DFT results

When the second intermediate in the aqueous cleavage of the Hf-O bond of Hf(OH)3-OHf(OH)3 (a cluster model of HfO2) by oxalic acid (3 further explicit waters, etchant at 1 mol/L, a path on which the metal first binds the new group; at this point: with the bond whole and a new group other than water on the metal) is calculated with B3LYP-D4/C-PCM, the length of the Hf–O bond to the leaving group is 2.204 angstrom. When a Zn atom (bonded to 4 O; to 6 O without the defect; 2.44 Å from the defect) at interstitial H (charge +1; as a hydroxyl; nearest metals Zn at 2.4 Å, Zn at 2.4 Å, In at 2.7 Å, In at 2.8 Å and In at 2.8 Å) in amorphous In-Ga-Zn-O (In:Ga:Zn = 2:1:3) is calculated with LAK on r2SCAN geometries (remark: such values missed their lab check; a learned potential made the glass), the C_Q(⁶⁷Zn) is 23.0 MHz. We ran r2SCAN+rVV10 on a metal–ferroelectric–metal stack (P4mm PbZr₀.₅Ti₀.₅O₃ (001) film, RuO₂ (101) electrodes with O termination, short-circuited) (11 cation planes thick, ending in PbO, ordered alloy, rutile RuO2 strained to fit the film, single domain, at the interface that the polarization points away from) (remark: not checked against measurements; the electrode is strained by up to 5.5%; an interface reacted; the film reconstructed here) and found that its d_int (last cation plane of the film to first plane of the electrode) is 1.93 angstrom, its out-of-plane buckling of the electrode's atomic layer adjacent to the film is 0.31 angstrom, its Bader charge per unit area of the electrode half nearer the interface is 0.14 e/nm², its mean QTAIM charge of the outermost O atoms in the film is -1.05 e and its Δz_max of the film's O beyond its outermost cations is 1.04 angstrom. We ran HSE06 on r2SCAN geometries on an O atom (bonded to 1 In and 3 Zn; 3.85 Å from the defect) at interstitial H (charge +1; as a hydroxyl; nearest metals Zn at 2.4 Å, Zn at 2.5 Å, In at 2.5 Å, Zn at 2.5 Å and Ga at 2.6 Å) in amorphous In-Ga-Zn oxide (In:Ga:Zn = 5:1:6) (remark: such values missed their lab check; a learned potential made the glass) and found that its ¹⁷O QCC (C_Q) is -1.97 MHz. When the gas-phase dissociative electron attachment e⁻ + IrCp(py) → IrCp⁻ + pyridine (py: pyridine) is calculated with ωB97M-V//ωB97X-D3(BJ) (remark: not checked against measurements), the thermodynamic threshold (T = 0 K) is 2.45 eV. We ran PBEsol on r2SCAN geometries on Pd diffusing by the vacancy mechanism in TiN in Fm3̄m (on the N sublattice, in a pair with one N vacancy) (remark: not checked against measurements; activation energies built on it missed their lab check) and found that its migration energy for three-dimensional diffusion is 3.57 eV and its maximum saddle-point energy of the dopant-moving jumps, with the lowest dopant–vacancy pair as zero is 1.72 eV. When Si₂H₆* → 2 SiH₃* on Cu(111) is calculated with RPBE//rev-vdW-DF2 (remark: not checked against measurements; an adsorbate has partly split), the energy of reaction with all species adsorbed separately is -0.24 eV. We ran r2SCAN+rVV10//rev-vdW-DF2 on solid Sn(C8H4F13S)4 (C8H4F13S has SMILES FC(F)(F)C(F)(F)C(F)(F)C(F)(F)C(F)(F)C(F)(F)CC[S-]) (molecular crystal, space group C2/c, 2 formula units per primitive cell) (remark: the same calculation in rev-vdW-DF2 missed its lab check on differences between like compounds) and found that its static-lattice sublimation energy is 298.6 kJ mol⁻¹ and its ΔH_subl at 298 K (est., static energy less 2RT) is 293.6 kJ mol⁻¹. When an O atom (neighbours Ga at 1.88 Å (which has 4 O), Ga at 1.90 Å (4 O), In at 2.12 Å (5 O); 2.72 Å from the defect) at an O vacancy (charge +1; the missing O was bonded to 2 In and 2 Ga; nearest metals In at 2.0 Å, Ga at 2.1 Å, Ga at 2.3 Å, In at 2.6 Å and Zn at 2.9 Å) in glassy InGaZnO₄ is calculated with r2SCAN (remark: not checked against measurements; a learned potential made the glass; it may ionize in a larger cell; this form is never the stable one in HSE06), the Fermi contact coupling A_iso of ¹⁷O is -127 MHz, the ¹⁷O HFC tensor principal value of least magnitude is -114 MHz, the ¹⁷O hyperfine tensor eigenvalue of second-largest magnitude is -114 MHz and the ¹⁷O hyperfine principal value (largest in magnitude) is -153 MHz. When L12 NbRu3 in Pm-3m (averaged over orientations, single crystal with fully diffuse surfaces) is calculated with PBEsol + a Boltzmann size-effect model (remark: not checked against measurements; its bulk resistivity comes from a calculation that missed its lab check), the square-wire resistivity at 295 K and 5 nm linewidth is 22.1 μΩ·cm, the square-wire resistivity at 295 K and 10 nm linewidth is 17.0 μΩ·cm, the square-wire resistivity at 295 K and 20 nm linewidth is 14.4 μΩ·cm and the square-wire resistivity at 295 K and 50 nm linewidth is 12.9 μΩ·cm. We ran r2SCAN ΔSCF on r2SCAN+rVV10 geometries on a C atom (bonded to 3 H and C) of intact adsorbed Pt(MeCp)Me3 on uncovered (111) face of iridium (at a coverage of 0.98/nm²) (remark: not checked against measurements) and found that its core-level C 1s binding-energy shift (relative to C bonded to 3 H and C in gaseous Pt(MeCp)Me3, after adding the adsorbate-free surface's work function) is -0.58 eV, its initial-state part of the C 1s shift (relative to C bonded to 3 H and C in gaseous Pt(MeCp)Me3, after adding the adsorbate-free surface's work function) is 1.44 eV and its final-state (screening) part of the C 1s shift (relative to C bonded to 3 H and C in gaseous Pt(MeCp)Me3, after adding the adsorbate-free surface's work function) is -2.02 eV. When a surface Al atom (bonded to 6 O; 0.7 Å below the adsorbate-free surface's top heavy atom) beside reacted HCOOH (split into CHO2 (on Al) and H (on O)) on bare α-Al2O3(0001) (coverage 0.73 per nm²) is calculated with r2SCAN on r2SCAN+rVV10 geometries (remark: other products may be lower), the atoms-in-molecules (AIM) charge on Al in the ground state is 2.48 e and the Bader charge on Al in the core-hole state, including the charge of the hole is 2.92 e.